Calculated properties

Q: What does optPBE-vdW give for ScZr3O in R-3m?
A: The density of states within about 0.4 eV of the Fermi level is 1.002 states/eV per atom.

Task: estimate the LDA result for a sheet of AsSe2 in C2/m (3 layers).
Answer: ionization energy 5.0 eV